r2SCAN+rVV10 predicts that CF$_{4}$ adsorbed on Mo(110)-(2×1)-O with 0.5 ML O in threefold hollows (undissociated, 0.89 molecules/nm²) has a Bader charge on the adsorbate (net, positive for electron loss) of -0.03 e and an adsorbate-induced work function change of -0.13 eV.
r2SCAN+rVV10 predicts that phenol adsorbed on α-cristobalite SiO2(101) with 4.9 single silanols per nm² (undissociated, 0.61 molecules/nm²) has a Bader charge on the adsorbate (net, positive for electron loss) of 0.03 e and an adsorption-induced vacuum level shift of -0.10 eV.
r2SCAN+rVV10 gives Al(NMe2)3 adsorbed on bare Ru(0001) (coverage 0.99 per nm², intact) a Bader charge on the adsorbate (net, positive for electron loss) of 0.29 e and an adsorbate-induced work function change of -1.89 eV.
r2SCAN+rVV10 gives NMe3 adsorbed on bare Rh(111) (undissociated, 1.01 molecules/nm²) a Bader charge on the adsorbate (net, positive for electron loss) of 0.14 e and an adsorbate-induced work function change of -1.26 eV.
rev-vdW-DF2 gives CH$_{2}$C(O)CCO/Ir(211) a Bader charge on the adsorbate (net) of -0.73 e, a work function change upon adsorption at one adsorbate per 1.09 nm² of 0.04 eV and a highest unscaled harmonic adsorbate frequency ω$_{max}$ of 3103 1/cm.
r2SCAN+rVV10 predicts that atomic H adsorbed on chlorinated α-Al2O3(0001), with 5.1 terminal Cl and 5.1 bridging OH per nm² (coverage 0.73 per nm²) has a Bader charge on the adsorbate (net, positive for electron loss) of -0.07 e, an adsorption-induced vacuum level shift of -0.13 eV and a size of the Hirshfeld-partitioned spin moment on the adsorbed species of 0.48 μB.
r2SCAN+rVV10 gives SiMe3(OEt) adsorbed on TiN(111), with a full layer of O in the places of the next N, and H on one O in three (undissociated, 1.08 molecules/nm²) (remark: an idealized termination) a Bader charge on the adsorbate (net, positive for electron loss) of 0.04 e and an adsorbate-induced work function change of -0.33 eV.
r2SCAN+rVV10 gives AlMe2Cl adsorbed on chlorinated monoclinic HfO2(-111), with 2.3 terminal Cl and 6.9 bridging Cl per nm² (undissociated, 0.76 molecules/nm²) a Bader charge on the adsorbate (net, positive for electron loss) of 0.02 e and an adsorption-induced vacuum level shift of 0.41 eV.
rev-vdW-DF2 predicts that CHC adspecies on the Si termination of C54 TiSi$_{2}$(111) has a Bader charge on the adsorbate (net) of -2.46 e, a work function change upon adsorption at one adsorbate per 1.36 nm² of -0.08 eV and a highest unscaled harmonic adsorbate frequency ω$_{max}$ of 2927 1/cm.